Calculated properties

Compound, Case, Theory, Remark, Result
a-SiO2 (4.1 OH/nm²), "reaction O-[C4H12NSi]* + HfCp(NMe2)3 → O-Hf(C5H5)(NMe2)2* + [C4H12NSi]NMe2 (HfCp(NMe2)3 = (cyclopentadienyl)tris(dimethylamido)hafnium) at a full inhibitor layer of bis(dimethylamino)dimethylsilane (bound by SiMe2(NMe2)2 + H* → SiC4H12N* + C2H7N; 2.1 per nm²), 1.45 nm² surface unit cell", rev-vdW-DF2//r2SCAN+rVV10, not checked against measurements; an unconfirmed saddle; one patch of a glass that a learned potential made; the slab has a lower form, transition-state energy relative to the separated reactants 1.66 eV; activation barrier relative to the adsorbed state 2.39 eV
amorphous InGaZnO4 with a low mass density of 5.24 g cm⁻³, "O atom (neighbours Ga at 1.84 Å (which has 3 O), Zn at 1.89 Å (4 O), Ga at 1.91 Å (4 O); 2.87 Å from the defect) at an O vacancy (charge +1; the missing O was bonded to 2 Ga and 1 Zn; nearest metals Ga at 1.6 Å, Ga at 1.8 Å, Zn at 2.0 Å, Zn at 3.1 Å and Ga at 3.7 Å)", r2SCAN meta-GGA, not checked against measurements; a learned potential made the glass; this form is never the stable one in HSE06, ¹⁷O Fermi contact term -53.6 MHz; ¹⁷O hyperfine principal value (smallest in magnitude) -41.5 MHz; principal ¹⁷O hyperfine coupling constant of intermediate magnitude -42.1 MHz; ¹⁷O hyperfine tensor eigenvalue of greatest magnitude -77.3 MHz